Task: estimate the r²SCAN ΔSCF on r²SCAN+rVV10 geometries result for a surface Ta atom (bonded to 5 N, and to O of the adsorbate; level with the adsorbate-free surface's top heavy atom; one of 2 alike) beside reacted O2 (split into 2 × O (on Ta)) on TaN(100) (cubic, clean, distorted) (at a coverage of 0.65/nm²) (remark: its lab check passed, but had no case like this; the thin slab distorts; the surface is metastable, as it has a lower form; the slab is probably too thin, so it may be 0.4 eV off; its calibration, in a metal, may not carry over; other products may be lower).
Answer: core-level Ta 4f7/2 binding energy (from the Fermi level, calibrated to one measured line) 24.54 eV

Q: What does r²SCAN+rVV10 give for a surface O atom (bonded to 3 Ru, and to Al of the adsorbate; 0.2 Å above the adsorbate-free surface's top heavy atom) beside reacted AlHMe2 (split into CH4Al (on O and Ru) and CH3 (on Ru)) on Ru(0001) with a quarter monolayer of atomic oxygen adsorbed at hcp hollows in a (2×2) arrangement (at a coverage of 0.99/nm²) (remark: other products may be lower)?
A: The shortest bond length O-Ru is 2.11 Å, the longest bond length O-Ru is 2.13 Å and the bond length O-Al (to the adsorbate) is 1.84 Å.